tetragonal LaIrRhAs2 (No. 129), (100)-oriented surface, 8.6 Å film
functional: HISS
work function φ: 4.1 eV

Au3Zn (P-6m2), (11-20) surface, 4.4 Å film
functional: HSE06
remark: doubtful
work function φ: 4.7 eV

YbPdZn, (001)-cut slab, about 8 Å thick, with Ce for the outermost Yb
functional: TM
work function φ: 2.8 eV

tetragonal Ba2SrGa (No. 123), (110)-oriented surface, 14.5 Å film
functional: HSE06
work function φ: 2.6 eV

rhombohedral Y3Se2 (No. 167), (10-11)-oriented surface, 11.3 Å film
functional: PBEsol
work function φ: 3.1 eV

tetragonal ordered SnAs0.8P0.2 (No. 139), (100)-oriented surface, 8.0 Å film
functional: HSE06
work function φ: 4.9 eV

Nb4WGe3 (I4/mcm), (100) surface, 10.0 Å film
functional: PBEsol
work function φ: 4.3 eV

HfSi2, (0001)-cut slab, about 11 Å thick
functional: HSE06
work function φ: 3.5 eV